First-principles data

Calculations on monoclinic Sc5Al2Sb7 (scandium aluminum antimonide) (space group C2/m) with PBEsol yield an average DOS within approximately ±0.4 eV of the Fermi level of 0.370 states/eV per atom.
Calculations on cubic ReTe2 (rhenium telluride) (space group Pa-3) with PW91 (remark: doubtful) yield an average DOS within approximately ±0.4 eV of the Fermi level of 0.989 states/eV per atom.
With rev-vdW-DF2, we obtain for Hf2ZrNbO8 (space group Amm2) (remark: doubtful: the average over energy may be far from the value at the Fermi level itself, and can even change the other way) an average DOS within approximately ±0.4 eV of the Fermi level of 0.304 states/eV per atom.
Calculations on monoclinic ordered Hf0.125Ti0.875Si0.875Ge0.125 (space group Pm) (at 1.5 gigapascals) with WC yield an average DOS within approximately ±0.4 eV of the Fermi level of 0.401 states/eV per atom.
With PBEsol, we obtain for monoclinic WC2SiO8 (space group Pm) (remark: doubtful: a missing or small moment may come from starting with too little spin, or none) an average DOS within approximately ±0.4 eV of the Fermi level of 0.178 states/eV per atom.
Calculations on rhombohedral ZrTi6N7 (zirconium titanium nitride) (space group R-3m) with PBE yield an average DOS within approximately ±0.4 eV of the Fermi level of 0.421 states/eV per atom.
Calculations on PdS2 (space group Pa-3) (on the lattice of PdSe2) with PBE+D2 yield an average DOS within approximately ±0.4 eV of the Fermi level of 0.645 states/eV per atom.
Calculations on Ta3VTe8 (space group P3m1) with PBEsol yield an average DOS within approximately ±0.4 eV of the Fermi level of 0.669 states/eV per atom, a spin polarization near the Fermi level of -5.91 % and a maximum atom-resolved spin moment of 0.778 μ_B.
With PBEsol, we obtain for B2 NiMn (space group Pm-3m) (biaxial ε∥ = +2.4%, (110) plane) (remark: not the ground state) an average DOS within approximately ±0.4 eV of the Fermi level of 0.827 states/eV per atom and a maximum atom-resolved spin moment of 3.380 μ_B.
Calculations on cubic intermetallic LiAg2Al (space group Fm-3m) with r2SCAN yield an average DOS within approximately ±0.4 eV of the Fermi level of 0.236 states/eV per atom.
With r2SCAN, we obtain for Nb4AlC3 (space group P63/mmc) (+1.5% uniaxial strain along [1-100]) an average DOS within approximately ±0.4 eV of the Fermi level of 0.279 states/eV per atom.
Calculations on trigonal Ba2CaPb3O9 (barium calcium lead oxide) (space group P-3m1) with SCAN yield an average DOS within approximately ±0.4 eV of the Fermi level of 0.384 states/eV per atom.